First-principles data

1. Sc2O3 in P-3m1, N substituting for O (6-fold site), 16.7% N: DFT-LDA (remark: doubtful: the moment doesn't fit the electron count, so bands are partly filled on this k-mesh) M_tot per cell 0.766 Bohr magnetons, largest single-site spin moment (m_max) 0.381 Bohr magnetons
2. wurtzite GaP in P63mc, neutral phosphorus-site vacancy, 36-atom supercell: DFT-LDA (remark: doubtful) M_tot per cell 0.001 Bohr magnetons, largest single-site spin moment (m_max) 0.000 Bohr magnetons
3. CdZnSeTe in R3m, neutral cadmium-on-tellurium antisite, 28-atom supercell: DFT (PBE) (remark: doubtful: the moment doesn't fit the electron count, so bands are partly filled on this k-mesh) M_tot per cell 1.778 Bohr magnetons, largest single-site spin moment (m_max) 0.138 Bohr magnetons
4. K3SbTe4 in I-43m, As substituting for Te, 1 in 16: DFT-LDA M_tot per cell 1.038 Bohr magnetons, largest single-site spin moment (m_max) 0.720 Bohr magnetons
5. zinc-blende SiGe in F-43m, Mn substituting for Si, 1 in 27: DFT (PBE) M_tot per cell 3 Bohr magnetons, largest single-site spin moment (m_max) 3.188 Bohr magnetons
6. beta-Si3N4, neutral silicon-site vacancy, 28-atom supercell: PBE+D3 M_tot per cell 3.976 Bohr magnetons, largest single-site spin moment (m_max) 0.999 Bohr magnetons
7. Y2ScInN4 in R3m, neutral scandium-site vacancy, biaxial ε∥ = -3.6% on (0001), 32 atoms/cell: DFT (PBE) (remark: doubtful: the moment doesn't fit the electron count, so bands are partly filled on this k-mesh) M_tot per cell 0.613 Bohr magnetons, largest single-site spin moment (m_max) 0.225 Bohr magnetons
8. Cd2Zn3S4Se in R3m, arsenic incorporated on the sulfur sublattice (site 1 of 4), 25% As substitution: r2SCAN meta-GGA (remark: doubtful) M_tot per cell 0.306 Bohr magnetons, largest single-site spin moment (m_max) 0.134 Bohr magnetons